Calculated properties

C5H5ClIAs (P21/m), at p = 3 GPa | r²SCAN+D3(BJ) | theoretical minimum direct band gap: 2.456 eV
Co2MnGa (P4/mmm), input structure: variant 2 in space group P4/mmm | DFT (PBEsol) | mean density of states in a window of roughly ±0.2 eV centred on EF: 0.554 states/eV per atom | mean Fermi velocity ⟨vF⟩: 2.412 10⁵ m/s | spin polarization near EF: 59.59 % | Voigt–Reuss–Hill shear modulus: 97.47 GPa | aggregate Young's modulus Y (VRH): 253.9 GPa | stiffness matrix element C11: 368.3 GPa
AuCoS2 (P2/c) | HSE06 hybrid DFT | ΔHf: -0.40 eV atom⁻¹
KBaP (F-43m), (110) biaxial strain, ε = -1.2% | GW (G0W0@r²SCAN) | theoretical minimum direct band gap: 2.237 eV
Ca2HgO3 (P-3m1) | DFT (PBEsol) (remark: doubtful: the cell is unstable against strain in DFT) | stiffness matrix element C11: 183.4 GPa | stiffness matrix element C12: 99.65 GPa | stiffness matrix element C13: 82.48 GPa | stiffness matrix element C33: 179.5 GPa | stiffness matrix element C44: -38.12 GPa
Ca4AgGeN2 (Amm2) | DFT (PBEsol) | average volume per atom: 19.7 Å^3/atom
Ti2Ru (P-3m1) | r2SCAN meta-GGA | unit-cell parameter a: 4.403 Å | unit-cell parameter c: 5.437 Å | density ρ: 7.160 g/cc | mean distance to the closest neighbouring atom: 2.683 Å
Sb2Se2Te (R-3m), uniaxial strain ε = -2% along [11-20] | rVV10 | E_strain: 2.106 meV per atom | axial stress under uniaxial loading (tensile positive): -1.132 GPa
Rh5Pd (P-3m1) | r2SCAN meta-GGA | average volume per atom: 14.0 Å^3/atom
CaLi4Sb2 (R-3m) | LMBJ | me*: 0.43 mₑ
Ta2Au3 (I4/mmm) | DFT (PBEsol) | mean density of states in a window of roughly ±0.2 eV centred on EF: 0.582 states/eV per atom
ordered SnZnTe0.75Se1.25 (Cm) | vdW-DF (remark: doubtful: it includes the strain energy of another functional's geometry) | configurational energy relative to the ordered Cmm2 structure containing 58% unlike pairs: -8.985 meV per atom